Calculated properties

Compound & Symmetry & System & experiment & Method & Result \\
\hline
CoBi2SnO6 & R3 & - & - & SevenNet-0 (machine-learned potential) & atomic volume 13.9 Å³ per atom \\
ordered Sn0.5Ge0.5Se & Pmc21 & under uniaxial strain of -4.5% in the [100] direction, other dimensions fixed & - & rVV10 & ΔE vs. the undeformed cell 12.82 meV atom⁻¹; σ (uniaxial, tension positive) -3.552 GPa \\
ZrTi2MoN4 & R3m & - & - & r²SCAN & electronic DOS in a window of about ±0.2 eV centered on the Fermi energy 0.447 states/eV per atom \\
cubic BaSnO3 & Pm-3m & - & band gap 3.1 eV (perovskite) & GW (G0W0@PBE) & calculated E_gap 1.35 eV \\